compound, method, remark, result
P41212 SiO2(001) on C2/c PrNbO4(110), r2SCAN+rVV10 with HSE06 band edges, 4f levels left out, valence band lineup (SiO2 measured from PrNbO4) -0.581 eV; conduction band lineup (SiO2 measured from PrNbO4) 1.74 eV
Ga2AsP(001) [zincblende (100)] on a Cs2S3(010) substrate, r2SCAN+rVV10 with HSE06 band edges, -, valence band lineup (Ga2AsP measured from Cs2S3) 0.585 eV; conduction band lineup (Ga2AsP measured from Cs2S3) -0.0723 eV